Calculated properties

formula	space group	case	method	remark	ω_max(Γ) [cm⁻¹]
Ti2GaN	No. 166	pressure: 20 GPa	r2SCAN	without LO-TO splitting	670